{"formula": "Sc2InAl2", "sg": "Cmmm", "xc": "r2SCAN meta-GGA", "Sc 3d projected DOS at the Fermi level (states/eV per Sc atom)": 0.98, "In 5s projected DOS at the Fermi level (states/eV per In atom)": 0.016, "In 5p projected DOS at the Fermi level (states/eV per In atom)": 0.23, "Al 3p projected DOS at the Fermi level (states/eV per Al atom)": 0.19}
{"formula": "C₂₈H₂₆CuN₄O₆", "sg": "P1̄", "xc": "r²SCAN+rVV10", "electron density-of-states effective mass [m_e]": 14, "effective density of states at the conduction band edge at room temperature [cm⁻³]": 1.4e+21, "E(next same-spin CB) − E(lowest CB) [eV]": 0.80, "separation between E_c↑ and E_c↓ [eV]": 0.79, "m_h* (DOS) [m_e]": 12, "effective density of states at the valence band edge at room temperature [cm⁻³]": 1e+21}
{"formula": "Mg₃FeO₆", "sg": "R3̄", "xc": "r²SCAN+U", "d_NN(Fe–O) [angstrom]": 1.84, "d_NN(Mg–O) [angstrom]": 2.04}
{"formula": "LiAgMn₂Cl₆", "sg": "R3", "xc": "r²SCAN+U", "magnetic moment [μB per atom]": 0.00}